Computed values

crystal  symmetry  system  method  remark  formation energy [eV per atom]
monoclinic BiSb3Se3Te3  Pm, monoclinic  ultrathin sheet, 1 layer  DFT-LDA  doubtful: it includes the strain energy of another functional's geometry  -0.18
orthorhombic Sb2Se3  Pnma, orthorhombic  ultrathin sheet, 1 layer  PET-MAD-S 1.6 (machine-learned potential)  doubtful: it includes the strain energy of another functional's geometry  -0.23